DFT results

tetragonal erbium nickel silicide ErNi2Si2 in I4/mmm, No. 139, under biaxial strain of -1.5% in the (100) plane by DFT-PBEsol → computed band gap 0.00 eV
cubic PbTiO3 in Pm-3m, at 2.5 GPa by DFT-HSE06 → computed band gap 2.67 eV
orthorhombic Al3PAs2 in Imm2, No. 44 by WC → computed band gap 1.35 eV
monoclinic ordered Sn0.5Si0.5O2 in C2, No. 5, -1% [001] uniaxial strain by HSE06@PBE → computed band gap 4.67 eV
rutile SnO2 in P4_2/mnm, No. 136 by PBE0@PBE → computed band gap 3.44 eV [measured: band gap 3.6 eV (tetragonal)]
tetragonal ordered Cd0.5Zn0.5Te in P-4m2, No. 115 by GW (G₀W₀@PBE) → computed band gap 1.40 eV
HfGeSi2O8 in I-4m2, -3% biaxial strain in the (001) plane by LAK → computed band gap 2.88 eV
trigonal CdGeSb2Se5 in P3m1, No. 156, under biaxial strain of +0.5% in the (0001) plane by HSE06@PBE (remark: doubtful: the step to a band edge, which was taken from another method's bands, may not hold here) → computed band gap 0.49 eV
tetragonal indium aluminum phosphide In5AlP6 in P-4m2, No. 115, P = 6 GPa by GW (G₀W₀@PBEsol) → computed band gap 1.96 eV
NaLaZr2O6 in P4/mmm, on the lattice of NaLaTi2O6 by DFT-r2SCAN → computed band gap 3.88 eV
cubic double perovskite Sr2MgWO6 by DFT-PBEsol → computed band gap 2.70 eV [measured: Sr2MgWO6 (phase not stated): optical gap 3.6 eV (absorption onset, approximate)]
monoclinic magnesium cadmium zinc oxide MgCdZnO3 in Cm, No. 8, (001) biaxial strain, ε∥ = +1.5%, ε⊥ = 0 by DFT-PBEsol → computed band gap 0.71 eV